First-principles data

* gas-phase dissociative electron attachment e⁻ + c-C4F8 → c-C4F7 + F⁻, parent molecule: octafluorocyclobutane: PBE0-D3(BJ)//ωB97X-D3(BJ) (remark: not checked against measurements) reaction threshold energy from thermochemistry at 0 K 1.45 eV